DFT results

a free-standing (010) film of 6 cation layers cut from polar orthorhombic (Pca21) Hf0.5Zr0.5O2 (polar axis c, Hf and Zr in alternate planes, 2×1 cell, bare, doped with 1 Ge for Hf per 53 Å² cell, dopants in the outermost cation layer) was studied in one-shot HSE06 on r2SCAN+rVV10 orbitals and geometries (remark: not checked against measurements), where its solution energy (taking up rutile GeO2 and giving off monoclinic HfO2) equals -0.399 eV per Ge.